Calculated properties

Task: estimate the r2SCAN result for hexagonal BaAl2O4 (P63).
Answer: bulk modulus 92 GPa

Q: What does r2SCAN give for the Cu4Nb5Si4 (231) surface (I4/m, No. 87)?
A: The work function is 4.5 eV.